Relaxed structures from a DFT study of Ni (Fm-3m); in shear on (111) along [1-10]

They can include metastable forms, forms that only their symmetry keeps from distorting, and reference structures, such as a clean host or a free molecule. Many lattices were held, and may come from another functional.

The crystal (Ni, net moment 0.6 μB), relaxed in PBEsol with its shear strain held at 1.4% and its other strains free:
{"group": "P-1", "cell": {"a": 2.438, "b": 2.446, "c": 2.45, "alpha": 119.81, "beta": 119.48, "gamma": 90.42}, "sites": [["Ni", "1a", 0, 0, 0]]}

The crystal (Ni, net moment 0.6 μB), relaxed in PBEsol with its shear strain held at 3.5% and its other strains free:
{"group": "P-1", "cell": {"a": 2.423, "b": 2.439, "c": 2.448, "alpha": 119.51, "beta": 118.66, "gamma": 91.16}, "sites": [["Ni", "1a", 0, 0, 0]]}

The crystal (Ni, net moment 0.6 μB), relaxed in PBEsol with its shear strain held at 7% and its other strains free:
{"group": "P-1", "cell": {"a": 2.402, "b": 2.429, "c": 2.442, "alpha": 118.97, "beta": 117.14, "gamma": 92.69}, "sites": [["Ni", "1a", 0, 0, 0]]}

The crystal (Ni, net moment 0.6 μB), relaxed in PBEsol with its shear strain held at 10.5% and its other strains free:
{"group": "P-1", "cell": {"a": 2.389, "b": 2.421, "c": 2.434, "alpha": 118.46, "beta": 115.49, "gamma": 94.46}, "sites": [["Ni", "1a", 0, 0, 0]]}

The crystal (Ni, net moment 0.6 μB), relaxed in PBEsol with its shear strain held at 17.5% and its other strains free:
{"group": "P-1", "cell": {"a": 2.382, "b": 2.409, "c": 2.416, "alpha": 117.76, "beta": 111.86, "gamma": 98.5}, "sites": [["Ni", "1a", 0, 0, 0]]}

The crystal (Ni, net moment 0.6 μB), relaxed in PBEsol with its shear strain held at 12.25% and its other strains free:
{"group": "P-1", "cell": {"a": 2.385, "b": 2.417, "c": 2.429, "alpha": 118.24, "beta": 114.61, "gamma": 95.41}, "sites": [["Ni", "1a", 0, 0, 0]]}

The crystal (Ni, net moment 0.6 μB), relaxed in PBEsol with its shear strain held at 15.75% and its other strains free:
{"group": "P-1", "cell": {"a": 2.381, "b": 2.411, "c": 2.421, "alpha": 117.89, "beta": 112.79, "gamma": 97.44}, "sites": [["Ni", "1a", 0, 0, 0]]}

The crystal (Ni, net moment 0.6 μB), relaxed in PBEsol with its shear strain held at 14% and its other strains free:
{"group": "P-1", "cell": {"a": 2.382, "b": 2.414, "c": 2.425, "alpha": 118.06, "beta": 113.71, "gamma": 96.41}, "sites": [["Ni", "1a", 0, 0, 0]]}

The crystal (Ni, net moment 0.7 μB), relaxed in r2SCAN with its shear strain held at 1.4% and its other strains free:
{"group": "P-1", "cell": {"a": 2.446, "b": 2.453, "c": 2.457, "alpha": 119.82, "beta": 119.48, "gamma": 90.41}, "sites": [["Ni", "1a", 0, 0, 0]]}

The crystal (Ni, net moment 0.7 μB), relaxed in r2SCAN with its shear strain held at 3.5% and its other strains free:
{"group": "P-1", "cell": {"a": 2.43, "b": 2.447, "c": 2.456, "alpha": 119.54, "beta": 118.65, "gamma": 91.13}, "sites": [["Ni", "1a", 0, 0, 0]]}

The crystal (Ni, net moment 0.7 μB), relaxed in r2SCAN with its shear strain held at 7% and its other strains free:
{"group": "P-1", "cell": {"a": 2.409, "b": 2.437, "c": 2.451, "alpha": 119.05, "beta": 117.14, "gamma": 92.58}, "sites": [["Ni", "1a", 0, 0, 0]]}

The crystal (Ni, net moment 0.7 μB), relaxed in r2SCAN with its shear strain held at 10.5% and its other strains free:
{"group": "P-1", "cell": {"a": 2.396, "b": 2.429, "c": 2.443, "alpha": 118.63, "beta": 115.45, "gamma": 94.31}, "sites": [["Ni", "1a", 0, 0, 0]]}

The crystal (Ni, net moment 0.7 μB), relaxed in r2SCAN with its shear strain held at 12.25% and its other strains free:
{"group": "P-1", "cell": {"a": 2.392, "b": 2.426, "c": 2.439, "alpha": 118.5, "beta": 114.56, "gamma": 95.2}, "sites": [["Ni", "1a", 0, 0, 0]]}

The crystal (Ni, net moment 0.7 μB), relaxed in r2SCAN with its shear strain held at 17.5% and its other strains free:
{"group": "P-1", "cell": {"a": 2.39, "b": 2.418, "c": 2.426, "alpha": 118.24, "beta": 111.74, "gamma": 98.15}, "sites": [["Ni", "1a", 0, 0, 0]]}

The crystal (Ni, net moment 0.7 μB), relaxed in r2SCAN with its shear strain held at 15.75% and its other strains free:
{"group": "P-1", "cell": {"a": 2.389, "b": 2.42, "c": 2.43, "alpha": 118.31, "beta": 112.68, "gamma": 97.13}, "sites": [["Ni", "1a", 0, 0, 0]]}

The crystal (Ni, net moment 0.7 μB), relaxed in r2SCAN with its shear strain held at 14% and its other strains free:
{"group": "P-1", "cell": {"a": 2.39, "b": 2.423, "c": 2.434, "alpha": 118.39, "beta": 113.63, "gamma": 96.15}, "sites": [["Ni", "1a", 0, 0, 0]]}

The crystal (Ni, net moment 0.7 μB), relaxed in RPBE with its shear strain held at 1.4% and its other strains free:
{"group": "P-1", "cell": {"a": 2.5, "b": 2.508, "c": 2.512, "alpha": 119.82, "beta": 119.48, "gamma": 90.42}, "sites": [["Ni", "1a", 0, 0, 0]]}

The crystal (Ni, net moment 0.7 μB), relaxed in RPBE with its shear strain held at 3.5% and its other strains free:
{"group": "P-1", "cell": {"a": 2.484, "b": 2.502, "c": 2.51, "alpha": 119.52, "beta": 118.65, "gamma": 91.17}, "sites": [["Ni", "1a", 0, 0, 0]]}

The crystal (Ni, net moment 0.7 μB), relaxed in RPBE with its shear strain held at 7% and its other strains free:
{"group": "P-1", "cell": {"a": 2.464, "b": 2.492, "c": 2.504, "alpha": 119.01, "beta": 117.13, "gamma": 92.67}, "sites": [["Ni", "1a", 0, 0, 0]]}

The crystal (Ni, net moment 0.7 μB), relaxed in RPBE with its shear strain held at 10.5% and its other strains free:
{"group": "P-1", "cell": {"a": 2.45, "b": 2.483, "c": 2.496, "alpha": 118.52, "beta": 115.47, "gamma": 94.42}, "sites": [["Ni", "1a", 0, 0, 0]]}

The crystal (Ni, net moment 0.6 μB), relaxed in RPBE with its shear strain held at 17.5% and its other strains free:
{"group": "P-1", "cell": {"a": 2.444, "b": 2.471, "c": 2.478, "alpha": 117.89, "beta": 111.8, "gamma": 98.47}, "sites": [["Ni", "1a", 0, 0, 0]]}

The crystal (Ni, net moment 0.6 μB), relaxed in RPBE with its shear strain held at 12.25% and its other strains free:
{"group": "P-1", "cell": {"a": 2.446, "b": 2.479, "c": 2.492, "alpha": 118.32, "beta": 114.59, "gamma": 95.38}, "sites": [["Ni", "1a", 0, 0, 0]]}

The crystal (Ni, net moment 0.6 μB), relaxed in RPBE with its shear strain held at 15.75% and its other strains free:
{"group": "P-1", "cell": {"a": 2.444, "b": 2.473, "c": 2.482, "alpha": 118.0, "beta": 112.74, "gamma": 97.42}, "sites": [["Ni", "1a", 0, 0, 0]]}

The crystal (Ni, net moment 0.6 μB), relaxed in RPBE with its shear strain held at 14% and its other strains free:
{"group": "P-1", "cell": {"a": 2.444, "b": 2.476, "c": 2.487, "alpha": 118.15, "beta": 113.67, "gamma": 96.39}, "sites": [["Ni", "1a", 0, 0, 0]]}
